Within DFT-PBEsol, Mg$_2$AgAlS$_4$ (space group Ama2) is found to have a volume of 21.7 Å^3/atom. Within M05, K$_2$MgZrSe$_3$S (space group Pm) is found to have a theoretical electronic band gap of 2.78 eV. Within MVS, Y$_3$P$_2$Bi (space group P-3m1) (at 2 GPa) is found to have a density of states N(E) averaged over approximately E$_F$ ± 0.4 eV of 0.195 states/eV per atom. Pt2AgCuAl6 (space group P3m1) was studied in MACE-MPA-0 (machine-learned potential), where its Hill shear modulus equals 46.88 GPa, its VRH-averaged elastic modulus E equals 123.6 GPa, its C11 equals 182.1 GPa, its C12 equals 87.03 GPa, its C13 equals 73.41 GPa and its C33 equals 186.8 GPa. Within DFT (LDA), Tl$_2$TeS$_4$ (space group C2/m) is found to have an enthalpy of formation of -0.12 eV atom⁻¹. Within SevenNet-l3i5 (machine-learned potential), CsPdO$_6$I (space group P312) (remark: without LO-TO splitting) is found to have an ω$_{max}$(Γ) of 619 1/cm. Within SCAN, CdGeTeO$_6$ (space group P312) is found to have a theoretical minimum direct band gap of 3.096 eV. Ba4Pd4Li3CdZn4 (space group R3m) was studied in PET-OMat-S (machine-learned potential), where its C44 equals 8.62 GPa, its ν$_{VRH}$ equals 0.344, its speed of sound (longitudinal, polycrystalline) equals 3.033 km s⁻¹, its aggregate shear-wave velocity V$_S$ equals 1.480 km s⁻¹ and its Debye characteristic temperature from elastic data equals 167.6 K. Within DFT (r2SCAN), Na$_5$AgAs$_2$S$_8$ (space group Pm) (+1.5% uniaxial strain along [010]) is found to have a volume of 25.9 Å^3/atom. HfPt2Al (space group Fm-3m) was studied in hybrid DFT (HSE06), where its volume equals 16.6 Å^3/atom. Within evGW0@r2SCAN, Tl2AuI3Br2 (space group P-1) is found to have a theoretical minimum direct band gap of 1.273 eV. Within DFT (r2SCAN), Zr$_8$Co$_3$Cu (space group C222) is found to have a cell parameter a of 5.401 Å, a b-axis lattice constant of 9.096 Å, a lattice parameter c of 8.989 Å, a calculated density of 7.295 g/cm^3, a ⟨d$_{NN}$⟩ of 2.696 Å and a minimum distance from Zr to its nearest neighbors of 2.660 Å. Pb$_3$Zn$_3$SeTe$_5$ (space group Cm) (on the lattice of Pb3Cd3SeTe5) was studied in DFT-PBEsol (remark: doubtful: the gap is so narrow that the bands may be crossed or inverted), where its theoretical minimum direct band gap equals 0.432 eV. Within DFT-PBEsol, MgSiCo$_2$ (space group Fm-3m) is found to have a bulk modulus B$_0$ of 185 GPa. LaCdPS (space group R-3m) was studied in r2SCANh, where its theoretical electronic band gap equals 1.45 eV. La$_4$AsTe$_7$ (space group P-4m2) was studied in DFT (r2SCAN), where its bulk modulus B$_0$ equals 58 GPa. Within DFT (LDA), CdZnS$_2$ (space group P3m1) (-1% biaxial strain in the (0001) plane) is found to have a hole conductivity effective mass (directional harmonic mean) of 0.440 mₑ, a strain energy E$_s$ of 1.583 meV/atom and an average in-plane normal stress (+ tensile, − compressive) of -1.194 GPa. Within DFT-PBEsol, Ra$_4$SrTe$_5$ (space group R-3m) (on the lattice of Ba4SrTe5) is found to have a theoretical minimum direct band gap of 1.764 eV. GdNi$_2$P$_2$ (space group I4/mmm) (-0.8% uniaxial strain along [100]) was studied in MACE-MPA-0 (machine-learned potential), where its volume equals 14.3 Å^3/atom. AgC$_5$N$_6$H$_3$ (space group P2$_1$/c) (-1.2% uniaxial strain along [001]) was studied in DFT-PBEsol, where its lowest zone-center optical phonon frequency (negative if imaginary) equals 20.76 1/cm, its one-third of the trace of the high-frequency dielectric tensor equals 4.052 and its polarization-averaged long-wavelength refractive index equals 2.013. Hg$_3$S$_2$Se (space group P6$_3$mc) (+2% biaxial strain in the (0001) plane) was studied in Stillinger-Weber (force field), where its strain energy E$_s$ equals 6.549 meV/atom and its average in-plane normal stress (+ tensile, − compressive) equals 1.980 GPa. Within SevenNet-l3i5 (machine-learned potential), AuSbO$_2$ (space group C2/m) is found to have a volume of 17.9 Å^3/atom. Within DFT-PBEsol, MnPt$_2$Co (space group I4/mmm) (remark: not the ground state) is found to have an enthalpy of formation of -0.17 eV atom⁻¹. Within hybrid DFT (HSE06), SrPt2AlGe (space group P4/nmm) (on the lattice of SrPt2SnGe) is found to have a theoretical electronic band gap of 0.00 eV. Within LAK, HfZrTiN$_3$ (space group P2$_1$/m) (remark: doubtful: it includes the strain energy of another functional's geometry) is found to have an energy difference ΔE with respect to the P2/m ordered configuration of -6.554 meV/atom. Within hybrid DFT (HSE06), NbGa$_{12}$ (space group Im-3) is found to have a theoretical electronic band gap of 0.00 eV. Within PET-OMat-S (machine-learned potential), MnCo$_2$Zn (space group Fm-3m) is found to have an enthalpy of formation of -0.02 eV atom⁻¹. Ti3CrAl2C2 (space group P3m1) was studied in DFT (r2SCAN), where its enthalpy of formation equals -0.62 eV atom⁻¹. Sc4P3S (space group Cmmm) (-0.8% biaxial strain in the (100) plane) was studied in r2SCAN+D3(BJ)-ATM, where its theoretical electronic band gap equals 0.00 eV. Within DFT (r2SCAN), BaCu4P2 (space group R-3m) (-2% biaxial strain in the (0001) plane) is found to have a cell parameter a of 3.982 Å, a lattice parameter c of 24.77 Å, a calculated density of 6.641 g/cm^3, a ⟨d$_{NN}$⟩ of 2.462 Å, a minimum distance from P to its nearest neighbors of 2.314 Å and a d$_{max}$ from P to its first coordination shell of 2.631 Å. Within PET-OMat-S (machine-learned potential), SrAu$_4$Bi$_4$ (space group I4/m) is found to have a volume of 28.3 Å^3/atom. PbBi$_2$O$_4$ (space group C2/m) was studied in r2SCAN+rVV10 (remark: doubtful: it relaxed to a cell whose proportions differ from the given one's by over 8%), where its average electron effective mass equals 0.60 mₑ.